First-principles data

Hg2Cd3Se5 [#44] was studied in mBEEF (remark: doubtful: it includes the strain energy of another functional's geometry), where its E_form equals -0.5 eV atom⁻¹.
CuSiF6 [P-1] was studied in PBEsol, where its E_form equals -2.5 eV atom⁻¹.
Within LDA, Rh7Nb [#225] (remark: doubtful: it includes the strain energy of another functional's geometry) is found to have an E_form of -0.2 eV atom⁻¹.
Within LAK, Al4RhRu [#65] (remark: doubtful: it includes the strain energy of another functional's geometry) is found to have an E_form of -0.8 eV atom⁻¹.
Within HSE06, YPd2Zn [Pmma] (remark: doubtful: it includes the strain energy of another functional's geometry) is found to have an E_form of -0.8 eV atom⁻¹.
4H-NbSe2 was studied in MACE-MPA-0 (machine-learned potential) (remark: doubtful: it includes the strain energy of another functional's geometry), where its E_form equals -0.9 eV atom⁻¹.
C54H58Sn2 [P-1] was studied in rVV10, where its E_form equals -0.1 eV atom⁻¹.
Within PET-OMat-S+D3(BJ) (machine-learned potential), La2Na2AsCl5 [#139] is found to have an E_form of -2.0 eV atom⁻¹.
pyrochlore Sn2Bi2O7 [#227] was studied in HSE06, where its E_form equals -1.5 eV atom⁻¹.
Within r2SCAN, Cs2GeBr4 [I4/mmm] is found to have an E_form of -1.6 eV atom⁻¹.
Within r2SCAN+D3(BJ), WTaS2Se2 [#160] is found to have an E_form of -0.9 eV atom⁻¹.
Sr4PSbICl [#2] (P-1 configuration) was studied in r2SCAN, where its E_form equals -1.7 eV atom⁻¹.
Within OFR2, GaCdLa [#194] (remark: doubtful: it includes the strain energy of another functional's geometry) is found to have an E_form of -0.5 eV atom⁻¹.
Rh3TaB [#221] was studied in HSE06 (remark: doubtful: it includes the strain energy of another functional's geometry), where its E_form equals -0.4 eV atom⁻¹.
AlCu3Ni3Rh [#160] was studied in PBEsol, where its E_form equals -0.1 eV atom⁻¹.
W2Mo3Ni [Cm] was studied in HSE06, where its E_form equals 0.4 eV atom⁻¹.